crystal & space group & case & method & remark & m*$_{DOS}$ (all valleys, 300 K) [m_e] & effective density of states (300 K) [×10¹⁹ per cm³] & modeled Seebeck coefficient at a carrier concentration of 1 × 10¹⁸ cm⁻³ and 300 K [μV K⁻¹] & modeled (S²σ)_max at room temperature [μW/(cm K²)] & electronic contribution to the dielectric constant & static dielectric constant \\
\hline
Ga7AlAs8 & F-43m & holes & PBEsol on HSE06 bands + spin-orbit coupling & - & 0.64 & 1.3 & 390 & 23 & 10.9 & 12.9 \\
CdZn$_{3}$Te$_{4}$ & P$\bar{4}$3m & hole carriers & PBEsol on HSE06 bands + spin-orbit coupling & - & 0.78 & 1.7 & 430 & 14 & 7.30 & 10.0 \\
HfZrO$_{4}$ & P$\bar{1}$ & hole carriers & PBEsol on HSE06 bands & - & 3.6 & 17 & 610 & 4.1 & 4.40 & 19.7 \\
luzonite-type InGa3P4 & P-43m & electrons & PBEsol on HSE06 bands & - & 0.16 & 0.16 & -210 & 12 & 9.20 & 11.5 \\
2H delafossite AgAlO$_{2}$ & - & conduction electrons & PBEsol on HSE06 bands & - & 0.65 & 1.3 & -390 & 7.4 & 5.10 & 9.7 \\
α-quartz GeO$_{2}$ & - & conduction electrons & PBEsol on HSE06 bands & - & 0.42 & 0.68 & -340 & 3.0 & 2.80 & 6.0 \\
hexagonal La$_{2}$O$_{3}$ & - & conduction electrons & PBEsol on HSE06 bands & The power factor isn't converged with the carriers' mesh of wavevectors & 1.9 & 6.6 & -530 & 4.1 & 4.20 & 28.4 \\
Zn8TeSe7 & F-43m & electrons & PBEsol on HSE06 bands & - & 0.14 & 0.13 & -210 & 5.6 & 6.40 & 9.5 \\
CuAu-ordered Ga$_{2}$AsP & - & conduction electrons & PBEsol on HSE06 bands & - & 0.36 & 0.54 & -320 & 13 & 10.4 & 12.5 \\
chalcopyrite CuAlSe$_{2}$ & I$\bar{4}$2d & hole carriers & PBEsol on HSE06 bands + spin-orbit coupling & - & 0.78 & 1.7 & 430 & 11 & 6.50 & 8.4 \\
2H-WSe$_{2}$ & - & hole carriers & PBEsol on HSE06 bands + spin-orbit coupling & - & 0.83 & 1.9 & 440 & 43 & 11.0 & 11.2 \\
antifluorite Li$_{2}$O & - & hole carriers & PBEsol on HSE06 bands + spin-orbit coupling & The power factor isn't converged with the carriers' mesh of wavevectors & 5.2 & 29 & 670 & 24 & 2.70 & 7.0 \\
ZrCoBi & F$\bar{4}$3m & hole carriers & PBEsol on HSE06 bands + spin-orbit coupling & - & 1.2 & 3.4 & 480 & 24 & 18.9 & 28.7 \\